DFT results

orthorhombic Au<sub>2</sub>Tl<sub>3</sub>Ga (space group Fmm2, #42)
functional: PET-OMAD-S (machine-learned potential)
remark: doubtful: the cell and its end members may not have kept one structure
excess enthalpy over a mechanical mixture of I4/mcm AuTl<sub>2</sub> and I4/mcm AuGa<sub>2</sub>: 50.12 meV per atom

orthorhombic Au<sub>2</sub>TlGa<sub>3</sub> (space group Fmm2, #42)
functional: PBE
remark: doubtful: the cell and its end members may not have kept one structure
excess enthalpy over a mechanical mixture of I4/mcm AuTl<sub>2</sub> and I4/mcm AuGa<sub>2</sub>: 35.08 meV per atom